Within hybrid DFT (HSE06), Sr3Ti2ZrO9 in P-3m1 is found to have a conduction-band effective mass of 0.59 m₀.

SrMg2H6 in P4/mmm was studied in hybrid DFT (HSE06) (remark: doubtful), where its conduction-band effective mass equals 0.38 m₀.